DFT results

DFT-r2SCAN predicts that lanthanum sesquioxide (space group Pbcn, No. 60) (remark: doubtful: it includes the strain energy of another functional's geometry) has a relative energy vs. the Ia-3 polymorph of 53.81 meV atom⁻¹.